Crystal; Space group; Case; Theory; Volume [Å³ per atom]
HfNbCu2Si4; No. 99; -; PET-OMAD-S (machine-learned potential); 14.3
Ag2CuAl; No. 10; -; DFT (LDA); 14.6
VPd; P4/mmm; -; DFT-r2SCAN; 13.9
Ga2Al2PAs3; No. 42; -; OFR2; 22.0
Cd2GeSiAs3P; P1; -; DFT-r2SCAN; 23.9
NaBe4As3; No. 123; -; DFT-PBEsol; 16.1
In2BiSbS6; Pmn21; -; DFT-PBEsol; 23.4
HgZnSSe; No. 160; -; optPBE-vdW; 25.6
Na2SiN2; No. 12; -; DFT (LDA); 14.5
CuF3; No. 167; -; DFT-PBEsol; 11.9
Pb3S2Br2; No. 12; -; DFT-PBEsol; 31.9
Mg2ScAg; F-43m; -; r2SCAN+SOC; 20.0
CoSnCl5F; No. 1; at 1 GPa; DFT-PBEsol; 20.2
Nb2RuAg; No. 123; -; DFT-PBEsol; 15.9
Zr2PtS6; No. 164; -; r2SCAN+D3(BJ); 21.3
La3YIn4O12; No. 6; -; DFT-HSE06; 13.7